First-principles data

Task: estimate the HSE06 hybrid DFT result for monoclinic C7H7BrN2O in P21, No. 4.
Answer: computed least direct gap 4.79 eV and computed band gap with spin-orbit coupling 4.59 eV